DFT results

Formula, Symmetry, System, Theory, Remark, Isotropic hyperfine parameter a for ²⁷Al [MHz], ²⁷Al dipolar hyperfine coupling b (A∥ = a_iso + 2b) [MHz]
AlN, -, "Ag substituting for Al, charge -1, spin 1/2, about C3v symmetry, nucleus: Al with 4 N at 1.84 to 1.91 Å, 4.97 Å from the atom with the most spin, mean of 3 alike", DD-PBE0 on HSE06 geometries, the isotropic part lacks core polarization, 2.05, 0.82
alpha-Al2O3, R-3c, "C on O's site next to Mg on Al's site, charge -1, spin 1, about C1 symmetry, nucleus: Al with 5 O at 1.87 to 2.01 Å and 1 C at 1.90 Å, 1.9 Å from the atom with the most spin", PBEsol on HSE06 geometries, the isotropic part lacks core polarization, -24.7, 1.37